First-principles data

Calculations on Cd2ZnHgS2Se2 in Pm (2 + 2 superlattice) with PBE yield a V/N of 26.4 Å³ per atom.
Calculations on ScInO₃ in P3m1 (superlattice, 1/1 stacking) with MACE-MPA-0 (machine-learned potential) yield a Γ-point frequency of the computational cell's topmost phonon branch of 542.6 cm-1.
With r2SCAN+D3(BJ), we obtain for a nanosheet of CoO₂ (bilayer, 0° twist, O atop O) a workfunction of 8.09 eV.
With optB86b-vdW+U, we obtain for K₂Cu₂MnCdS₄ in P4̄m2 (superlattice, 2/2 stacking) a magnetic moment per atom of 0.50 μ_B/atom.
Calculations on HfZrC2 in C2/m with PBEsol yield a V/N of 12.5 Å³ per atom.
With PBEsol, we obtain for ordered Ba₀.₅Sr₀.₅Al₄ in P4/nmm (superlattice, 2/2 stacking) a theoretical VBM–CBM gap of 0.00 eV.
With PBE, we obtain for Sr2CuO2Te in P4/mmm an electronic density of states near the Fermi level (within about 0.4 eV) of 0.269 states/eV per atom.
Calculations on a nanosheet of CdCl₂ (bilayer, parallel stacking, Cl over Cd) with PBE+D3(BJ) yield a theoretical E_g (direct) of 3.766 eV.
With LDA, we obtain for a nanosheet of CdF₂ (bilayer, parallel stacking, F over Cd) an ionization potential (IP) of 9.01 eV.
With HSEsol, we obtain for a nanosheet of ZrSeTe (180°-twisted bilayer with Te in the hollow position) a theoretical VBM–CBM gap of 0.58 eV.
Calculations on ordered Al₀.₅In₀.₅B₂P₂As in P4̄m2 (superlattice, 2/2 stacking) with SevenNet-0 (machine-learned potential) yield a V/N of 15.6 Å³ per atom.
Calculations on a nanosheet of WS₂ with HSE06@PBE yield an E_vac − E_CBM of 3.34 eV.
With PBEsol, we obtain for ordered Al₀.₅Ga₀.₅Sb₀.₂₅As₀.₇₅ in P3m1 (superlattice, 2/2 stacking) a θ_D from the mean sound velocity of 315.1 K.
Calculations on ordered W₀.₅Mo₀.₅Se₀.₅S₀.₅Te in P3m1 (superlattice, 2/2 stacking) with rev-vdW-DF2 yield a density of 8.127 g/cc, an average nearest-neighbor distance of 2.573 Å, a lattice parameter a of 3.382 Å, a unit cell dimension c of 26.65 Å, an average bond length from Se to its 3 closest atoms of 2.548 Å and an average bond length from S to its 3 closest atoms of 2.444 Å.
With PBE+U, we obtain for MnFeS2O8 in Amm2 (2 + 2 superlattice) a magnetic moment per atom of 0.75 μ_B/atom.
Calculations on Sr₂TiSnO₆ in R3̄m (superlattice, 2/2 stacking) with rigid-ion Morse (force field) yield a V/N of 12.7 Å³ per atom.